Computed values

| formula | space group | functional | result |
|---|---|---|---|
| tetragonal Ni12PtGe3 | P4/mmm, no. 123 | r²SCAN | shortest Ni–Ge bond length 2.49 Å; shortest Ni–Ni bond length 2.49 Å; shortest Ni–Pt bond length 2.52 Å |
| orthorhombic Sr2BiSb2 | Immm, no. 71 | r2SCAN+rVV10 | C44 14.2 GPa; C55 30.3 GPa; C66 17.4 GPa |
| monoclinic CdSiO3 | - | r²SCAN | average electron effective mass 0.40 m_e |
| tetragonal Hf2TaAl | P4/mmm, no. 123 | r²SCAN | modulus of the tantalum nuclear quadrupole coupling e²Qq/h 1597 MHz; highest Ta NQR frequency 342 MHz; principal component of the electric field gradient at the aluminum site -0.90 ×10²¹ V/m²; Al quadrupolar asymmetry parameter ηQ 0.00; modulus of the aluminum nuclear quadrupole coupling e²Qq/h 3.19 MHz; highest Al NQR frequency 0.958 MHz |